Q: What does HSE06 hybrid DFT give for an N atom (bonded to 3 Ga at 1.92 Å; 2.2 Å from the defect's centre; 3.9 Å into the GaN from the interface at the Ga face (0001) of GaN) at a Ga vacancy (charge 0; spin moment 3 μB; 6.1 Å into the GaN from the interface at the Ga face (0001) of GaN) in a stack of Al2O3 on (0001) GaN (remark: one small model of the interface; the glass has partly ordered)?
A: The intrinsic-atomic-orbital (IAO) charge of N (ground state) is -0.61 e.